DFT results

[GGA-PBEsol] tetragonal AuRhNb (110) surface (I4mm), 7.1 Å thick film: work function = 4.9 eV
[vdW-DF-cx] PdAu2Sn6 (C2/m), (100) surface, 15.1 Å film: work function = 4.2 eV
[vdW-DF3-opt2] Pt2Sc3, (10-10)-oriented film, ~12 Å thick, outermost Pt replaced by Ag: work function = 4.0 eV
[DFT-LDA] Sc4NS (C2/m), (010) surface, 10.0 Å film: work function = 3.1 eV
[N12] trigonal AlNi4Hf2Mg (10-10) surface (P-3m1), 3.6 Å thick film: work function = 3.5 eV
[HSE12] rhombohedral Mo4C3 (11-20) surface (R3m), 7.5 Å thick film: work function = 4.2 eV
[GGA-PBEsol] tetragonal Co4VTi3 (110) surface (P4/mmm), 4.1 Å thick film: work function = 4.2 eV
[HSE] SnAgLu, (10-10)-oriented film, ≈8-Å-thick layer: work function = 4.6 eV
[GGA-PBEsol] hexagonal GaZnMg (11-20) surface (P-6m2), 6.5 Å thick film: work function = 4.2 eV
[HSE] trigonal SnPdAuAg (11-20) surface (P3m1), 9.2 Å thick film: work function = 4.4 eV
[optB88-vdW] trigonal Sc2BaS3 (11-20) surface (P-3m1), 5.7 Å thick film: work function = 2.6 eV
[r2SCAN+SOC] tetragonal Sr4Sb2N (100) surface (I4/mmm), 7.5 Å thick film: work function = 3.2 eV
[r2SCAN+SOC] Hf3RuZn2 (P4/mmm), (110) surface, 6.9 Å film: work function = 4.3 eV
[TM] Ga2Ag3, (0001)-oriented film, ≈11-Å-thick layer: work function = 4.0 eV
[r²SCAN] Ti5PtZn2 (I4/mmm), (100) surface, 3.8 Å film: work function = 3.9 eV
[HISS] tetragonal Pt4Rh4V (110) surface (I4/mmm), 11.5 Å thick film: work function = 5.2 eV